According to PBEsol, Na2Sc2As2O [I4/mmm] (+3.6% uniaxial strain along [001], other dimensions held) has a calculated energy band gap of 0.0 eV.
According to HSE06, TaNbCo4 [P-3m1] (P-3m1 order with 38% unlike pairs) has a calculated energy band gap of 0.0 eV.
According to MS-B86bl, carbon dioxide [#64] has a calculated energy band gap of 7.4 eV.
At the PBEsol level, Sc$_4$GaC$_2$Bi [#187] (in the Sc$_4$GaC$_2$Sb lattice) shows a calculated energy band gap of 0.0 eV.
According to HSE06@PBE, ordered Ge$_{0.5}$Si$_{0.5}$O$_2$ [#113] (ε$_{biax}$ = -0.8% in the (001) plane) has a calculated energy band gap of 5.2 eV.
At the DSH level, BaSrBi$_4$O$_{12}$ [#12] (ε$_{biax}$ = -1.6% in the (001) plane) shows a calculated energy band gap of 3.8 eV.
According to r²SCAN, BaVAsO$_6$ [#163] has a calculated energy band gap of 1.8 eV.
At the HSEsol level, BaAl$_2$Ga$_2$O$_7$ [#176] (under an applied pressure of 4.5 GPa) shows a calculated energy band gap of 6.1 eV.
According to SCAN, CaCdOS [P63mc] has a calculated energy band gap of 2.2 eV.
At the MVS level, Bi$_2$SbGaS$_6$ [#160] shows a calculated energy band gap of 1.0 eV.
At the PBEsol level, PtCu$_6$Al [#187] (in the PtCu$_6$In lattice) shows a calculated energy band gap of 0.0 eV.
According to DD-r²SCANH, phenacite-type germanium nitride has a calculated energy band gap of 4.4 eV.
At the LDA level, Li$_2$BaGeS$_3$Se [#8] shows a calculated energy band gap of 1.8 eV.
According to rVV10, C$_{28}$H$_{12}$F$_4$N$_4$O$_2$S$_2$ [#2] (under an applied pressure of 4 GPa) (remark: doubtful: the cell isn't fully relaxed) has a calculated energy band gap of 0.3 eV.
At the r²SCAN level, Ba$_2$PbMnO$_6$ [#164] (parallel spin configuration) shows a calculated energy band gap of 1.6 eV.
In experiments on AgAlTe2 (I-42d), the band gap is 2.35 eV (chalcopyrite). According to r²SCAN-L, silver aluminum telluride [#122] has a calculated energy band gap of 1.5 eV.
At the PBEsol+SOC level, CmPt$_2$ [#227] shows a calculated energy band gap of 0.0 eV.
At the B3PW91 level, C$_6$Br$_6$ [#14] shows a calculated energy band gap of 4.0 eV.
According to HSE06+D3(BJ), C$_{42}$H$_{24}$N$_{16}$O$_2$ [#2] (remark: doubtful: the cell isn't fully relaxed) has a calculated energy band gap of 0.1 eV.
According to PBEsol, Zr2AgNi3In2 [P-4m2] (+1.5% uniaxial strain along [001]) has a calculated energy band gap of 0.0 eV.
According to TM, Ni$_5$In$_2$ [#66] has a calculated energy band gap of 0.0 eV.
According to MS0, Sc$_3$SnN$_2$ [#194] (under an applied pressure of 6 GPa) has a calculated energy band gap of 0.0 eV.
According to PBEsol, Ag$_4$SrCS [#187] has a calculated energy band gap of 0.0 eV.
At the BEEF-vdW level, Sm$_3$InO [#221] shows a calculated energy band gap of 0.0 eV.